With r2SCAN+rVV10, we obtain for Be2ZrN2 (P-3m1) a −ε′/ε″ (633 nm) of 1.54 and a 633 nm reflectivity of 61 %.
With DFT-r2SCAN, we obtain for LuAuGe (No. 186) a −ε′/ε″ (633 nm) of 0.00, a 633 nm reflectivity of 52 %, a daylight transmittance at a film thickness of 10 nm of 14 % and a reflectance difference between polarizations at 633 nm of 2 points.